Computed values

| Compound | Space group | Case | experiment | Theory | Remark | Result |
|---|---|---|---|---|---|---|
| L10 NiFe | P4/mmm | (110) surface, 10.5 Å film | - | r2SCAN meta-GGA | - | calculated band gap 0.0 eV |
| monoclinic P2W(1 0 0) slab | - | 7.4 Å film | - | PET-MAD-S 1.6 (machine-learned potential) | - | surface energy 1.6 J/m2 |
| AlCNbTi | P-3m1 | substitutional Zr on the Nb site, 12.5% Zr | - | r2SCAN meta-GGA | - | lattice constant a 3.091 Å; lattice constant c 13.90 Å; mean distance from the doped site to its 3 nearest neighbours 2.255 Å; change in volume per atom 1.112 % |
| Sc2Au2SnGe | P-4m2 | - | - | DFT (PBEsol) | doubtful: the gap is so narrow that the bands may be inverted | mean electron effective mass 0.55 m_e |
| MgCdS2 | R3m | - | - | DFT (PBEsol) | - | formation energy -1.0 eV/atom |
| Hg3Mg3SSe5 | P31m | - | - | DFT-LDA | doubtful: the gap is so narrow that the bands may be inverted | mean electron effective mass 0.04 m_e |
| B2CSe | R3m | - | - | LAK | doubtful: it includes the strain energy of another functional's geometry | formation energy 0.2 eV/atom |
| AlSb(1 0 0) slab | I-4m2 | 5.5 Å film | - | DFT (PBE) | - | density of states within about 0.2 eV of the Fermi level 0.315 states/eV per atom |
| InAl2N2P | P3m1 | C substituting for N (next to 3 Al and 1 In), 25% C | - | DFT-LDA | - | density of states within about 0.4 eV of the Fermi level 0.194 states/eV per atom |
| Na3O4V | I-42m | substitutional Mo on the vanadium site, under +2.4% of biaxial strain in the (001) plane, 1 in 4 | - | HSE06 hybrid DFT | - | calculated widest gap near the Fermi level 3.473 eV; calculated gap between filled and empty levels 1.897 eV; net spin moment of the cell 1 μB; largest spin moment on one atom 0.388 μB |
| TaNbC2 | R-3m | Hf substituting for Nb, 1 in 7 | - | DFT-LDA | - | lattice constant a 3.137 Å; lattice constant c 15.37 Å; mean distance from the doped site to its 6 nearest neighbours 2.242 Å; change in volume per atom 0.625 % |
| N2WZr | P-6 | - | - | MACE-MPA-0 (machine-learned potential) | - | formation energy -0.8 eV/atom |
| ordered PbS0.8Se0.2 | I4/mmm | - | - | PET-OMAD-S (machine-learned potential) | - | shear modulus (Hill average) 24.45 GPa; Young's modulus (Hill average) 63.51 GPa; elastic constant C11 85.16 GPa; elastic constant C12 61.08 GPa; elastic constant C13 11.66 GPa; elastic constant C33 134.0 GPa |
| BCsNa2O3 | Pmmn | - | - | DFT (PBE) | - | calculated band gap 3.3 eV |
| Al3As3Ga2InP3 | Cm | - | - | DFT (PBEsol) | - | mean electron effective mass 0.11 m_e |
| HfZrS3Se | P3m1 | neutral Se interstitial, 24-atom cell, from the pure elements | - | r2SCAN+rVV10 | doubtful: it includes the strain energy of another functional's geometry | formation energy 2.3 eV |
| AlInN4ScY(0 1 0) slab | Cm | 8.8 Å film | - | GLLB-SC | - | calculated smallest direct gap 3.014 eV |
| Mo2Se6W | Cm | - | - | PBE+D3(BJ) | - | lattice constant a 12.81 Å; lattice constant b 3.282 Å; lattice constant c 9.879 Å |
| MgTe3Zn2 | Imm2 | substitutional Al on the Zn site, 1 in 10 | - | PET-OMat-S (machine-learned potential) | - | substitution energy 0.6 eV |
| ordered Zr0.5Ti0.5N(11-20) slab | P-6m2 | 6.1 Å film | - | DFT (PBEsol) | - | density of states within about 0.2 eV of the Fermi level 0.582 states/eV per atom |
| Cd4PbSe5(1 0 0) slab | Imm2 | 8.9 Å film | - | DFT (PBE) | - | electron affinity 3.9 eV |
| CoCuSi2(1 0 0) slab | Pmn2_1 | 12.0 Å film | - | DFT-LDA | - | work function 5.0 eV |
| AlO4Ta(0 1 0) slab | C2/c | 15.0 Å film | - | HSE06@PBE | - | electron affinity 3.2 eV |
| cubic perovskite KO3Ta | - | neutral vacancy on the O sublattice, 40-atom cell | - | DFT (PBEsol) | - | net spin moment of the cell 0.056 μB; largest spin moment on one atom 0.003 μB |
| dhcp Pd(0001) slab | - | 4.5 Å film | Pd (Fm-3m): work function = 4.99 eV (value at 0 K, vacuum thermionic emission) | optB88-vdW | - | work function 5.5 eV |
| ZnSiPAs | R3m | Bi substituting for Zn, 1 in 7 | - | rev-vdW-DF2 | - | lattice constant a 3.921 Å; lattice constant c 19.38 Å; mean distance from the doped site to its 4 nearest neighbours 2.747 Å; change in volume per atom 4.080 % |
| Cu3SbSe4 | I-42m | - | - | r2SCAN meta-GGA | - | density of states within about 0.2 eV of the Fermi level 0.330 states/eV per atom |
| gamma-AlTi | - | - | - | SevenNet-l3i5 (machine-learned potential) | - | volume 16 Å³/atom |
| Sn2Si3Ge5 | C2 | - | - | DFT-LDA | - | calculated band gap 0.4 eV |
| NbWMoS6 | Cm | sheet, 1 layer | - | vdW-DF-C09 | doubtful: it includes the strain energy of another functional's geometry | formation energy -1.1 eV/atom |
| MnO2 | - | (100) thin film, about 9 Å thick, with Se for the outermost O | - | DFT-LDA | - | work function 5.4 eV |
| SiTiY(1 0 0) slab | P4/nmm | 6.1 Å film | - | DFT (PBE) | doubtful | net magnetic moment 0.2 μB/atom |